Simulation summary

Compound  Space group  Method  Remark  Result
YNiNbO5  C2/c  r2SCAN+U  -  largest local moment 1.66 Bohr magnetons; magnetisation μ_0M 0.00 T; energy change from FM to the most stable non-FM ordering -33 meV per magnetic atom
rhombohedral Fe2SnGe  R-3m  r²SCAN  the magnetic order is undecided  largest local moment 2.55 Bohr magnetons; magnetisation μ_0M 0.00 T; absolute spin polarisation at the Fermi level 0.00 %; energy change from FM to the most stable non-FM ordering -1 meV per magnetic atom